Calculated properties

Na3LiH4 (space group Pm-3m) was studied in WC, where its hole conductivity effective mass (directional harmonic mean) equals 0.974 m_e.
Cd2Te3Zn (space group Pm) was studied in r2SCAN meta-GGA, where its hole conductivity effective mass (directional harmonic mean) equals 0.241 m_e.